Computed values

crystal, space group, theory, result
WPd2Cu, #123, r2SCAN meta-GGA, electric field gradient Vzz at Cu 1.73 ×10²¹ V/m²; EFG asymmetry parameter η at the Cu site 0.00; absolute value of the nuclear quadrupole coupling constant of copper 9.21 MHz; position of the highest-frequency peak in the copper NQR spectrum 4.61 MHz
MnAgAu2, #225, r2SCAN meta-GGA, Mn 3d orbital occupancy per atom 5.4; normalized first moment of the occupied Mn 3d projected density of states about EF -3.59 eV; Ag 4d orbital occupancy per atom 9.8; normalized first moment of the occupied Ag 4d projected density of states about EF -4.82 eV; Au 5d orbital occupancy per atom 9.8; normalized first moment of the occupied Au 5d projected density of states about EF -4.69 eV